Relaxed structures from a DFT study of Hf at the Σ9 (221)[1-10] symmetric tilt grain boundary in bcc Mo

They can include metastable forms and reference structures, such as a clean host or a free molecule. Learned potentials proposed many of the starting structures, and made any amorphous part.

A periodic cell (HfMo143), relaxed in r2SCAN with the first 21 atoms held:
144
Lattice="6.6838 6.6838 0 -6.6838 6.6838 0 0 0 25.7116" pbc="T T T"
Mo -2.228 5.874 0.525
Mo 2.228 5.874 0.525
Mo 0 12.558 0.525
Mo 0 4.36 0.55
Mo -2.228 11.044 0.55
Mo 2.228 11.044 0.55
Mo -2.228 2.847 0.97
Mo 2.228 2.847 0.97
Mo 0 9.531 0.97
Mo 0 1.44 1.784
Mo -2.228 8.124 1.784
Mo 2.228 8.124 1.784
Mo -2.228 5.255 23.908
Mo 2.228 5.255 23.908
Mo 0 11.939 23.908
Mo -4.456 6.87 24.622
Mo 0 6.87 24.622
Mo 4.456 6.87 24.622
Mo 0 1.664 24.924
Mo -2.228 8.348 24.924
Mo 2.228 8.348 24.924
Mo -4.455 6.609 2.275
Mo 0.001 6.608 2.274
Mo 4.456 6.608 2.275
Mo -2.228 5.043 2.834
Mo 2.228 5.043 2.834
Mo 0.001 11.727 2.834
Mo 0 3.597 3.248
Mo -2.227 10.281 3.247
Mo 2.229 10.28 3.25
Mo -4.455 8.799 3.8
Mo -0.001 8.798 3.796
Mo 4.459 8.797 3.797
Mo 0 0.645 4.362
Mo -2.228 7.328 4.362
Mo 2.227 7.326 4.36
Mo -4.455 5.827 4.867
Mo 0 5.824 4.868
Mo 4.458 5.824 4.868
Mo -2.227 4.334 5.383
Mo 2.228 4.33 5.384
Mo -0.001 11.018 5.383
Mo 0 2.847 5.912
Mo -2.226 9.531 5.912
Mo 2.229 9.537 5.896
Mo -4.456 8.049 6.436
Mo 0 8.05 6.433
Mo 4.455 8.05 6.433
Mo -2.229 6.554 6.965
Mo 2.229 6.552 6.963
Mo 0.003 13.238 6.965
Mo -4.454 5.07 7.488
Mo 0 5.071 7.486
Mo 4.459 5.071 7.487
Mo -2.227 3.577 8.007
Mo 2.229 3.577 8.007
Mo 0.002 10.261 8.007
Mo 0.003 2.103 8.53
Mo -2.229 8.787 8.53
Mo 2.229 8.788 8.515
Mo -4.455 7.284 9.069
Mo -0.013 7.28 9.057
Mo 4.472 7.279 9.057
Mo -2.231 5.81 9.582
Mo 2.229 5.8 9.573
Mo 0.005 12.494 9.582
Mo -0.012 4.323 10.136
Mo -2.214 11.007 10.137
Mo 2.229 11.02 10.153
Mo -2.225 2.847 10.638
Mo 2.229 2.851 10.635
Mo -0.002 9.531 10.639
Mo 2.23 8.103 10.912
Mo 0.008 1.419 11.046
Mo -2.231 8.103 11.047
Mo -0.028 6.471 11.742
Mo 4.488 6.47 11.741
Mo -4.455 6.496 11.762
Mo -2.23 5.024 12.069
Mo 2.229 4.995 12.059
Mo 0.006 11.709 12.069
Hf 2.23 7.501 13.343
Mo 0.001 0.809 13.386
Mo 2.228 2.307 13.407
Mo -2.169 2.384 13.429
Mo -2.229 7.493 13.385
Mo -0.06 9.067 13.429
Mo -0.032 3.837 13.821
Mo -2.2 10.52 13.819
Mo 2.226 10.552 13.824
Mo 2.227 5.21 14.67
Mo -2.242 5.26 14.658
Mo 0.009 11.944 14.659
Mo -0.011 6.745 15.15
Mo 4.465 6.745 15.151
Mo -4.457 6.76 15.152
Mo 0.006 1.636 15.708
Mo -2.238 8.32 15.708
Mo 2.226 8.332 15.758
Mo -2.224 3.09 16.114
Mo 2.227 3.089 16.109
Mo -0.007 9.773 16.114
Mo -4.458 4.573 16.68
Mo -0.012 4.564 16.681
Mo 4.464 4.564 16.681
Mo -2.228 6.038 17.238
Mo 2.225 6.034 17.237
Mo -0.005 12.722 17.238
Mo -4.457 7.533 17.75
Mo -0.009 7.536 17.75
Mo 4.461 7.536 17.75
Mo 2.226 9.027 18.246
Mo 0.001 2.348 18.253
Mo -2.234 9.032 18.253
Mo -2.23 3.829 18.788
Mo 2.226 3.83 18.785
Mo -0.001 10.513 18.788
Mo -4.458 5.31 19.307
Mo -0.001 5.312 19.309
Mo 4.453 5.312 19.309
Mo -0.002 0.12 19.846
Mo -2.229 6.804 19.846
Mo 2.226 6.803 19.842
Mo -4.456 8.287 20.364
Mo 0.001 8.288 20.359
Mo 4.453 8.288 20.359
Mo -0.002 3.097 20.882
Mo -2.229 9.78 20.882
Mo 2.227 9.783 20.89
Mo -2.229 4.573 21.395
Mo 2.226 4.572 21.395
Mo -0.001 11.257 21.394
Mo -4.457 6.074 21.946
Mo 0 6.072 21.945
Mo 4.454 6.072 21.945
Mo -0.003 0.866 22.452
Mo -2.228 7.549 22.452
Mo 2.227 7.548 22.452
Mo -2.228 2.344 23.026
Mo 2.227 2.346 23.02
Mo -0.002 9.028 23.026
Mo -0.002 3.83 23.499
Mo -2.23 10.513 23.499
Mo 2.226 10.513 23.498

A slab (HfMo143), relaxed in r2SCAN with the first 21 atoms held:
144
Lattice="6.6838 6.6838 0 -6.6838 6.6838 0 0 0 37.46" pbc="T T F"
Mo -2.228 5.254 17.166
Mo 2.228 5.254 17.166
Mo 0 11.938 17.166
Mo -4.456 6.879 17.912
Mo 0 6.879 17.912
Mo 4.456 6.879 17.912
Mo 0 1.674 18.195
Mo -2.228 8.359 18.195
Mo 2.228 8.358 18.195
Mo 0 4.345 19.529
Mo -2.228 5.859 19.489
Mo 2.228 5.86 19.489
Mo -2.228 11.029 19.529
Mo 2.228 11.029 19.529
Mo 0 12.543 19.489
Mo -2.228 2.831 19.951
Mo 2.228 2.831 19.951
Mo 0 9.515 19.951
Mo 0 1.417 20.765
Mo -2.228 8.102 20.765
Mo 2.228 8.101 20.765
Mo 0 0.931 6.494
Mo -2.228 7.615 6.494
Mo 2.228 7.615 6.494
Mo -2.228 2.352 6.952
Mo 2.228 2.352 6.952
Mo 0 9.036 6.952
Mo 0 3.867 7.424
Mo -2.228 10.551 7.424
Mo 2.228 10.551 7.424
Mo -2.228 5.333 7.859
Mo 2.228 5.333 7.859
Mo 0 12.017 7.859
Mo -4.456 6.794 8.299
Mo 0 6.794 8.299
Mo 4.456 6.794 8.299
Mo 0 1.59 8.868
Mo -2.228 8.274 8.868
Mo 2.228 8.274 8.868
Mo -2.228 3.068 9.406
Mo 2.228 3.068 9.406
Mo 0 9.752 9.406
Mo -4.456 4.559 9.911
Mo 0 4.559 9.911
Mo 4.456 4.559 9.911
Mo -2.228 6.051 10.45
Mo 2.228 6.051 10.45
Mo 0 12.735 10.45
Mo -4.456 7.541 10.977
Mo 0 7.541 10.977
Mo 4.456 7.541 10.977
Mo 0 2.346 11.538
Mo -2.228 9.03 11.538
Mo 2.228 9.03 11.538
Mo -2.228 3.835 12.051
Mo 2.228 3.835 12.051
Mo 0 10.518 12.051
Mo -4.456 5.327 12.559
Mo 0 5.327 12.559
Mo 4.456 5.327 12.559
Mo 0 0.124 13.098
Mo -2.228 6.808 13.098
Mo 2.228 6.808 13.098
Mo -4.456 8.285 13.627
Mo 0 8.285 13.627
Mo 4.456 8.285 13.627
Mo 0 3.095 14.129
Mo -2.228 9.779 14.129
Mo 2.228 9.779 14.129
Mo -2.228 4.569 14.644
Mo 2.228 4.569 14.644
Mo 0 11.253 14.644
Mo -4.456 6.06 15.197
Mo 0 6.06 15.197
Mo 4.456 6.06 15.197
Mo 0 0.859 15.712
Mo -2.228 7.543 15.712
Mo 2.228 7.543 15.712
Mo -2.228 2.339 16.264
Mo 2.228 2.339 16.264
Mo 0 9.023 16.264
Mo 0 3.828 16.748
Mo -2.228 10.512 16.748
Mo 2.228 10.511 16.748
Mo -4.453 6.589 21.262
Mo 0 6.59 21.266
Mo 4.454 6.589 21.262
Mo -2.23 5.023 21.814
Mo 2.232 5.023 21.814
Mo 0.001 11.707 21.814
Mo 0.001 3.575 22.225
Mo -2.225 10.256 22.229
Mo 2.227 10.256 22.229
Mo -4.457 8.774 22.798
Mo 0.001 8.772 22.795
Mo 4.458 8.774 22.798
Mo 0.001 0.626 23.339
Mo -2.227 7.308 23.348
Mo 2.229 7.308 23.348
Mo 0.001 5.801 23.844
Mo -4.46 5.805 23.856
Mo 4.462 5.805 23.856
Mo -2.228 4.317 24.357
Mo 2.23 4.317 24.357
Mo 0.001 11.005 24.368
Mo 0.001 2.831 24.91
Mo -2.228 9.525 24.897
Mo 2.23 9.524 24.897
Mo -4.459 8.03 25.413
Mo 0.001 8.04 25.418
Mo 4.461 8.03 25.413
Mo -2.223 6.541 25.931
Mo 2.226 6.541 25.931
Mo 0.001 13.219 25.964
Mo -4.447 5.048 26.485
Mo 0.001 5.05 26.476
Mo 4.45 5.048 26.485
Mo -2.228 3.558 27.017
Mo 2.231 3.558 27.017
Mo 0.002 10.243 27.005
Mo 0.002 2.081 27.549
Mo -2.243 8.752 27.541
Mo 2.246 8.752 27.541
Mo -4.452 7.261 28.059
Mo 0.002 7.262 28.062
Mo 4.455 7.261 28.059
Mo -2.219 5.78 28.588
Mo 2.223 5.78 28.588
Mo 0.002 12.482 28.577
Mo 0.002 4.294 29.154
Mo -2.2 10.995 29.178
Mo 2.203 10.995 29.177
Mo -2.223 2.857 29.604
Mo 2.227 2.857 29.604
Mo 0.002 9.491 29.566
Mo -2.255 8.064 30.048
Mo 2.259 8.064 30.048
Mo 0.002 1.312 30.071
Mo 0.002 6.536 30.504
Mo -4.394 6.593 30.518
Mo 4.398 6.593 30.518
Mo -2.227 5.116 30.964
Mo 2.23 5.116 30.964
Hf 0.002 11.721 31.207

A slab (HfMo143), relaxed in r2SCAN with the first 21 atoms held:
144
Lattice="6.6838 6.6838 0 -6.6838 6.6838 0 0 0 37.46" pbc="T T F"
Mo -2.228 5.254 17.166
Mo 2.228 5.254 17.166
Mo 0 11.938 17.166
Mo -4.456 6.879 17.912
Mo 0 6.879 17.912
Mo 4.456 6.879 17.912
Mo 0 1.674 18.195
Mo -2.228 8.359 18.195
Mo 2.228 8.358 18.195
Mo 0 4.345 19.529
Mo -2.228 5.859 19.489
Mo 2.228 5.86 19.489
Mo -2.228 11.029 19.529
Mo 2.228 11.029 19.529
Mo 0 12.543 19.489
Mo -2.228 2.831 19.951
Mo 2.228 2.831 19.951
Mo 0 9.515 19.951
Mo 0 1.417 20.765
Mo -2.228 8.102 20.765
Mo 2.228 8.101 20.765
Mo 0.033 0.902 6.497
Mo -2.26 7.585 6.497
Mo 2.228 7.637 6.501
Mo -2.151 2.3 6.925
Mo -0.077 8.983 6.924
Mo 2.228 2.335 6.959
Hf 2.228 10.607 7.109
Mo 0.007 3.857 7.408
Mo -2.235 10.54 7.408
Mo 2.228 5.307 7.861
Mo -2.161 5.358 7.885
Mo -0.067 12.042 7.885
Mo -4.456 6.779 8.348
Mo -0.002 6.784 8.303
Mo 4.458 6.784 8.303
Mo 0.01 1.59 8.887
Mo -2.238 8.274 8.886
Mo 2.228 8.277 8.865
Mo -2.254 3.072 9.376
Mo 2.228 3.074 9.412
Mo 0.026 9.755 9.376
Mo 0.012 4.55 9.923
Mo 4.443 4.55 9.923
Mo -4.456 4.564 9.922
Mo 2.228 6.057 10.443
Mo -2.219 6.048 10.464
Mo -0.009 12.732 10.464
Mo -4.456 7.545 10.991
Mo -0.002 7.545 10.98
Mo 4.458 7.544 10.98
Mo -0.007 2.348 11.532
Mo -2.221 9.032 11.532
Mo 2.228 9.03 11.536
Mo -2.225 3.832 12.049
Mo -0.003 10.516 12.049
Mo 2.228 3.829 12.061
Mo -4.456 5.321 12.544
Mo 0.007 5.327 12.559
Mo 4.449 5.327 12.559
Mo 0.002 0.121 13.101
Mo -2.229 6.805 13.101
Mo 2.228 6.81 13.094
Mo -4.456 8.282 13.623
Mo 0.001 8.285 13.626
Mo 4.455 8.285 13.626
Mo -0.003 3.093 14.134
Mo -2.225 9.777 14.134
Mo 2.228 9.779 14.126
Mo -2.23 4.57 14.638
Mo 2.228 4.568 14.648
Mo 0.002 11.254 14.638
Mo -4.456 6.063 15.205
Mo 0.001 6.061 15.198
Mo 4.455 6.061 15.198
Mo 0 0.86 15.712
Mo -2.228 7.544 15.712
Mo 2.228 7.543 15.711
Mo -2.229 2.339 16.269
Mo 2.228 2.341 16.27
Mo 0.001 9.023 16.269
Mo -0.002 3.828 16.748
Mo -2.225 10.512 16.748
Mo 2.228 10.512 16.748
Mo -4.456 6.591 21.269
Mo 0 6.59 21.269
Mo 4.456 6.59 21.269
Mo -2.228 5.025 21.813
Mo 2.228 5.025 21.813
Mo 0 11.709 21.813
Mo 0 3.573 22.23
Mo -2.228 10.257 22.23
Mo 2.228 10.257 22.231
Mo -4.456 8.777 22.796
Mo 0 8.777 22.796
Mo 4.456 8.777 22.796
Mo 0 0.628 23.349
Mo -2.228 7.312 23.349
Mo 2.228 7.312 23.349
Mo -4.456 5.81 23.847
Mo 0 5.81 23.847
Mo 4.456 5.81 23.847
Mo -2.228 4.324 24.363
Mo 2.228 4.324 24.363
Mo 0 11.008 24.363
Mo 0 2.847 24.899
Mo -2.228 9.531 24.899
Mo 2.228 9.531 24.899
Mo -4.456 8.041 25.413
Mo 0 8.041 25.413
Mo 4.456 8.041 25.413
Mo -2.228 6.548 25.931
Mo 2.228 6.548 25.931
Mo 0 13.232 25.931
Mo -4.456 5.06 26.486
Mo 0 5.06 26.486
Mo 4.456 5.06 26.486
Mo -2.228 3.569 27.018
Mo 2.228 3.569 27.018
Mo 0 10.253 27.018
Mo 0 2.08 27.55
Mo -2.228 8.764 27.55
Mo 2.228 8.764 27.55
Mo -4.456 7.27 28.061
Mo 0 7.27 28.061
Mo 4.456 7.27 28.061
Mo -2.228 5.794 28.596
Mo 2.228 5.794 28.596
Mo 0 12.477 28.596
Mo 0 4.312 29.167
Mo -2.228 10.996 29.167
Mo 2.228 10.996 29.167
Mo -2.228 2.854 29.606
Mo 2.228 2.854 29.606
Mo 0 9.538 29.606
Mo 0 1.388 30.042
Mo -2.228 8.071 30.042
Mo 2.228 8.071 30.042
Mo -4.456 6.56 30.513
Mo 0 6.56 30.513
Mo 4.456 6.56 30.513
Mo -2.228 5.134 30.968
Mo 2.228 5.134 30.968
Mo 0 11.818 30.968

A slab (HfMo143), relaxed in r2SCAN with the first 21 atoms held:
144
Lattice="6.6838 6.6838 0 -6.6838 6.6838 0 0 0 37.46" pbc="T T F"
Mo -2.228 5.254 17.166
Mo 2.228 5.254 17.166
Mo 0 11.938 17.166
Mo -4.456 6.879 17.912
Mo 0 6.879 17.912
Mo 4.456 6.879 17.912
Mo 0 1.674 18.195
Mo -2.228 8.359 18.195
Mo 2.228 8.358 18.195
Mo 0 4.345 19.529
Mo -2.228 5.859 19.489
Mo 2.228 5.86 19.489
Mo -2.228 11.029 19.529
Mo 2.228 11.029 19.529
Mo 0 12.543 19.489
Mo -2.228 2.831 19.951
Mo 2.228 2.831 19.951
Mo 0 9.515 19.951
Mo 0 1.417 20.765
Mo -2.228 8.102 20.765
Mo 2.228 8.101 20.765
Mo 0 0.931 6.495
Mo -2.228 7.614 6.495
Mo 2.228 7.614 6.495
Mo -2.228 2.352 6.953
Mo 2.228 2.352 6.953
Mo 0 9.035 6.953
Mo 0 3.866 7.425
Mo -2.228 10.55 7.425
Mo 2.228 10.55 7.425
Mo -2.228 5.332 7.859
Mo 2.228 5.332 7.859
Mo 0 12.016 7.859
Mo -4.456 6.793 8.3
Mo 0 6.793 8.3
Mo 4.456 6.793 8.3
Mo 0 1.59 8.869
Mo -2.228 8.274 8.869
Mo 2.228 8.273 8.869
Mo -2.228 3.067 9.407
Mo 2.228 3.067 9.407
Mo 0 9.751 9.407
Mo -4.456 4.558 9.912
Mo 0 4.558 9.912
Mo 4.456 4.558 9.912
Mo -2.228 6.051 10.451
Mo 2.228 6.051 10.451
Mo 0 12.735 10.451
Mo -4.456 7.54 10.978
Mo 0 7.54 10.978
Mo 4.456 7.54 10.978
Mo 0 2.345 11.539
Mo -2.228 9.029 11.539
Mo 2.228 9.029 11.539
Mo -2.228 3.834 12.052
Mo 2.228 3.834 12.051
Mo 0 10.518 12.052
Mo -4.456 5.327 12.56
Mo 0 5.327 12.56
Mo 4.456 5.327 12.56
Mo 0 0.124 13.099
Mo -2.228 6.808 13.099
Mo 2.228 6.808 13.099
Mo -4.456 8.285 13.628
Mo 0 8.285 13.628
Mo 4.456 8.285 13.628
Mo 0 3.095 14.13
Mo -2.228 9.778 14.13
Mo 2.228 9.778 14.13
Mo -2.228 4.568 14.646
Mo 2.228 4.569 14.645
Mo 0 11.252 14.646
Mo -4.456 6.06 15.197
Mo 0 6.06 15.197
Mo 4.456 6.06 15.197
Mo 0 0.858 15.712
Mo -2.228 7.542 15.712
Mo 2.228 7.542 15.713
Mo -2.228 2.339 16.265
Mo 2.228 2.338 16.266
Mo 0 9.023 16.265
Mo 0.001 3.828 16.749
Mo -2.228 10.512 16.749
Mo 2.228 10.512 16.75
Mo -4.455 6.588 21.272
Mo -0.001 6.59 21.271
Mo 4.457 6.59 21.271
Mo -2.229 5.022 21.81
Mo 2.229 5.023 21.808
Mo 0.003 11.706 21.81
Mo 0 3.573 22.232
Mo -2.226 10.257 22.232
Mo 2.229 10.256 22.233
Mo -4.455 8.776 22.789
Mo 0.001 8.775 22.795
Mo 4.457 8.775 22.795
Mo 0.003 0.627 23.356
Mo -2.228 7.31 23.356
Mo 2.229 7.309 23.35
Mo -0.001 5.804 23.844
Mo 4.459 5.804 23.844
Mo -4.455 5.807 23.852
Mo -2.229 4.322 24.366
Mo 2.229 4.317 24.365
Mo 0.004 11.006 24.366
Mo 0.003 2.838 24.898
Mo -2.228 9.522 24.898
Mo 2.23 9.529 24.901
Mo -4.454 8.031 25.436
Mo 0.005 8.039 25.415
Mo 4.454 8.039 25.415
Mo -2.223 6.541 25.936
Mo 2.23 6.543 25.924
Mo -0.001 13.225 25.936
Mo -4.454 5.059 26.492
Mo -0.003 5.055 26.487
Mo 4.463 5.055 26.487
Mo -2.222 3.565 27.009
Mo 2.23 3.568 26.998
Mo -0.002 10.249 27.009
Mo 0 2.07 27.549
Mo -2.223 8.754 27.549
Mo 2.23 8.77 27.551
Mo -4.454 7.276 28.049
Mo 0.004 7.26 28.052
Mo 4.457 7.26 28.052
Mo -2.25 5.787 28.635
Mo 2.23 5.794 28.587
Mo 0.026 12.471 28.635
Mo 0.029 4.302 29.14
Mo -2.252 10.986 29.14
Mo 2.23 10.98 29.171
Mo -2.225 2.832 29.587
Mo 2.23 2.836 29.593
Mo 0.002 9.516 29.587
Mo -0.039 1.406 30.05
Mo -2.184 8.09 30.05
Mo 2.23 8.049 30.052
Mo 0.014 6.55 30.522
Mo 4.447 6.55 30.522
Hf -4.454 6.605 30.771
Mo -2.033 5.025 30.97
Mo 2.231 5.122 30.968
Mo -0.191 11.709 30.971
